DFT results

r2SCAN meta-GGA run on Mg8RhCu2 [C2/m] finished: colour parameter L* = 87, a* value = -2, CIELAB yellow-blue coordinate b* = -1, chroma C* = 2
r2SCAN meta-GGA run on tetragonal Ba₂Pd₃AuIn₄ [P4̄m2] finished: colour parameter L* = 87, a* value = -5, CIELAB yellow-blue coordinate b* = 18, chroma C* = 19
r2SCAN meta-GGA run on Ni2PdPtGe2 [P4mm] finished: colour parameter L* = 77, a* value = -1, CIELAB yellow-blue coordinate b* = 5, chroma C* = 5
r2SCAN meta-GGA run on rhombohedral LaPdGa₂ [R3̄m] finished: colour parameter L* = 73, a* value = 6, CIELAB yellow-blue coordinate b* = -2, chroma C* = 7
r2SCAN meta-GGA run on Mg7Ga [I4/mmm] finished: colour parameter L* = 95, a* value = 0.00, CIELAB yellow-blue coordinate b* = 0.00, chroma C* = 0.00
r2SCAN meta-GGA run on rhombohedral Ba₂Mg₁₅Zn₂ [R3̄m] finished: colour parameter L* = 91, a* value = 1, CIELAB yellow-blue coordinate b* = 1, chroma C* = 1
r2SCAN meta-GGA run on monoclinic KAu₃Si₂ [C2/m] finished: colour parameter L* = 75, a* value = 0.00, CIELAB yellow-blue coordinate b* = 6, chroma C* = 6
r2SCAN meta-GGA run on rhombohedral BaMg₂Zn₄Al [R3̄m] finished: colour parameter L* = 88, a* value = -2, CIELAB yellow-blue coordinate b* = 1, chroma C* = 2
r2SCAN meta-GGA run on Ag2Au3Ge [Cmmm] finished: colour parameter L* = 87, a* value = 1, CIELAB yellow-blue coordinate b* = 7, chroma C* = 7
r2SCAN meta-GGA run on tetragonal Sr₂Pt₄GeSi₃ [P4̄m2] finished: colour parameter L* = 83, a* value = 2, CIELAB yellow-blue coordinate b* = 13, chroma C* = 13
r2SCAN meta-GGA run on tetragonal Hf₄PdGa [I422] finished: colour parameter L* = 79, a* value = 2, CIELAB yellow-blue coordinate b* = 9, chroma C* = 9
r2SCAN meta-GGA run on Ta2MnFe3 [R-3m] finished: colour parameter L* = 82, a* value = -1, CIELAB yellow-blue coordinate b* = 4, chroma C* = 4
r2SCAN meta-GGA run on monoclinic Y₆Si₂Se₃S [C2/m] finished: colour parameter L* = 63, a* value = 1, CIELAB yellow-blue coordinate b* = 4, chroma C* = 4
r2SCAN meta-GGA run on Li2PaPt2 [R-3m] finished: colour parameter L* = 77, a* value = -5, CIELAB yellow-blue coordinate b* = -2, chroma C* = 5
r2SCAN meta-GGA run on orthorhombic Ca₂Rh₅Si₄ [Fmmm] finished: colour parameter L* = 77, a* value = 1, CIELAB yellow-blue coordinate b* = 5, chroma C* = 5
r2SCAN meta-GGA run on hexagonal Sc₅Sn₃S [P6₃/mcm] finished: colour parameter L* = 76, a* value = -1, CIELAB yellow-blue coordinate b* = 6, chroma C* = 6
r2SCAN meta-GGA run on hexagonal IrIn₆Ge₂ [P6̄2m] finished: colour parameter L* = 87, a* value = 1, CIELAB yellow-blue coordinate b* = 0.00, chroma C* = 1
r2SCAN meta-GGA run on TiRhIrGe [I-4m2] finished: colour parameter L* = 78, a* value = 2, CIELAB yellow-blue coordinate b* = -1, chroma C* = 2
r2SCAN meta-GGA run on orthorhombic SrZnP [Pnma] finished: colour parameter L* = 59, a* value = 0.00, CIELAB yellow-blue coordinate b* = -12, chroma C* = 12
r2SCAN meta-GGA run on monoclinic Y₂Rh₂Ga [C2/c] finished: colour parameter L* = 77, a* value = 0.00, CIELAB yellow-blue coordinate b* = 1, chroma C* = 1
r2SCAN meta-GGA run on ScTiGe4 [Amm2] finished: colour parameter L* = 79, a* value = -1, CIELAB yellow-blue coordinate b* = 0.00, chroma C* = 1
r2SCAN meta-GGA run on rhombohedral PdTi₃Se₆ [R3̄] finished: colour parameter L* = 67, a* value = 6, CIELAB yellow-blue coordinate b* = -2, chroma C* = 6
r2SCAN meta-GGA run on tetragonal Ca₂MgAg [P4/mmm] finished: colour parameter L* = 81, a* value = 7, CIELAB yellow-blue coordinate b* = 1, chroma C* = 7
r2SCAN meta-GGA run on orthorhombic CaZn₄ [Cmcm] finished: colour parameter L* = 88, a* value = 1, CIELAB yellow-blue coordinate b* = 3, chroma C* = 3
r2SCAN meta-GGA run on monoclinic ZnGa₂Al₄ [P2₁/m] finished: colour parameter L* = 96, a* value = 0.00, CIELAB yellow-blue coordinate b* = 0.00, chroma C* = 0.00
r2SCAN meta-GGA run on Ca2LaMg5 [I4/mmm] finished: colour parameter L* = 86, a* value = -2, CIELAB yellow-blue coordinate b* = 7, chroma C* = 8
r2SCAN meta-GGA run on orthorhombic MoRh₂Zn₂ [Cmmm] finished: colour parameter L* = 86, a* value = -3, CIELAB yellow-blue coordinate b* = 4, chroma C* = 5
r2SCAN meta-GGA run on hexagonal Ca₃NiAl₃Ge₂ [P6̄2m] finished: colour parameter L* = 80, a* value = -4, CIELAB yellow-blue coordinate b* = 9, chroma C* = 10
r2SCAN meta-GGA run on Zr2Sb [C2/m] finished: colour parameter L* = 77, a* value = -1, CIELAB yellow-blue coordinate b* = 2, chroma C* = 2
r2SCAN meta-GGA run on tetragonal Ca₂Pt₄Al₃Sn [P4̄m2] finished: colour parameter L* = 82, a* value = 2, CIELAB yellow-blue coordinate b* = 1, chroma C* = 2
r2SCAN meta-GGA run on tetragonal Ca₂Ni₄InAs₃ [P4̄m2] finished: colour parameter L* = 74, a* value = 3, CIELAB yellow-blue coordinate b* = 18, chroma C* = 18
r2SCAN meta-GGA run on monoclinic Y₂PdAu [P2₁/m] finished: colour parameter L* = 76, a* value = 1, CIELAB yellow-blue coordinate b* = 7, chroma C* = 7